Within BEEF-vdW, copper-site cadmium in CuF₆Pd in R-3 (1-in-4 replacement) (remark: doubtful: it includes the strain energy of another functional's geometry) is found to have a substitution energy of -1.96 eV.
Ag substituting for Au in Mg3Au in P31m (1 in 18) was studied in optB88-vdW, where its density of states within about 0.4 eV of the Fermi level equals 0.282 states/eV per atom.
Within r2SCAN+D3(BJ)-ATM, oxygen-site bromine in rutile (O₂Ti) (1-in-32 replacement) is found to have a net spin moment of the cell of 0.940 μB and a largest spin moment on one atom of 0.149 μB.
Within r2SCAN, Cd3Hg2Se5 in Imm2 is found to have a formation energy of -0.54 eV per atom.
Within r2SCAN, AuBiSn in F-43m is found to have a volume of 27.2 Å³ per atom.
Within PBEsol, a (010) film of Ba3In2Bi4 (about 7 Å thick (on the ordered crystal's own axes), with Tl for the outermost In) is found to have a work function of 3.40 eV.
A neutral N vacancy (site 2 of 8) in Sc3GaAl4N8 in Cm (32-atom cell, from the pure elements) was studied in MS1 (remark: doubtful: it includes the strain energy of another functional's geometry), where its formation energy equals 4.11 eV.
Within r2SCAN, B substituting for Ga (site 4 of 4) in Ga4Al3N7 in Cm (1 in 8) is found to have a substitution energy of 0.43 eV.
The (001) facet of BeP₂ in P4₁2₁2 (8.5 Å thick layer) was studied in LDA, where its electron affinity equals 4.48 eV.
Within HSE06, Zn2GaMg in P-1 is found to have a volume of 17.3 Å³ per atom.
A freestanding sheet of Te₅Ti in Cmcm (number of layers: 2) was studied in r2SCAN+D3(BJ), where its mean distance to the nearest neighbour equals 2.826 Å, its height between the outermost atoms equals 12.24 Å and its mean spacing of the layers equals 7.208 Å.
Within PBEsol, C14 Laves phase ScTc2 in P63/mmc is found to have a volume of 16.4 Å³ per atom.
The (11-20) facet of BIr in P-6m2 (13.6 Å thick layer) was studied in PBEsol, where its work function equals 5.44 eV.
Within rev-vdW-DF2, a neutral Au vacancy (site 1 of 2) in AuI in C2/m (32-atom cell, I-rich) (remark: doubtful: it includes the strain energy of another functional's geometry) is found to have a formation energy of -0.33 eV.
Carbon-site chlorine in AlC₂Ti₃ in P6₃/mmc (1-in-16 replacement) was studied in r2SCAN, where its lattice constant a equals 3.090 Å, its lattice constant c equals 18.64 Å, its mean distance from the doped site to its 6 nearest neighbours equals 2.305 Å and its change in volume per atom equals 1.424 %.
Al₂GaIn₂P₃Sb₂ in C2 was studied in SevenNet-0+D3(BJ) (machine-learned potential), where its bulk modulus equals 61 GPa.